compound	system	method	remark	initial-state ΔBE(O 1s) vs. the O mean in the defect-free film [eV]	initial-state contribution to the O 1s binding energy shift, referenced to the same atom with no defect present [eV]
amorphous InGaZnO4 of low density (5.24 g/cm³)	O atom (bonded to 2 Ga and 1 Zn; to 2 Ga and 2 Zn without the defect; 3.96 Å from the defect) at interstitial H (charge -1; as H on metal; nearest metals In at 1.8 Å, In at 1.9 Å, Zn at 2.8 Å, Zn at 3.0 Å and Zn at 3.3 Å)	DFT (r2SCAN)	not checked against measurements; a learned potential made the glass; usually not the lowest form at this charge; includes a lasting rearrangement of the glass; without the cell's charged background, about 0.2 eV higher per unit of positive charge; with the core hole its sign may differ	0.35	-0.31
amorphous indium gallium zinc oxide with an atomic ratio of In:Ga:Zn = 1:1:2	O atom (bonded to 2 In and 2 Zn; 3.92 Å from the defect) at an O vacancy (charge +2; the missing O was bonded to 3 In and 1 Zn; nearest metals In at 2.1 Å, In at 2.2 Å, Zn at 2.4 Å, In at 2.8 Å and Zn at 3.5 Å)	DFT (r2SCAN)	not checked against measurements; a learned potential made the glass; includes a lasting rearrangement of the glass; without the cell's charged background, about 0.2 eV higher per unit of positive charge; with the core hole its sign may differ	-0.15	-0.14